formula, symmetry, functional, calculated band gap [eV]
Ba₃Hf₃As₅P, "Cm, No. 8", DFT-HSE06, 0.0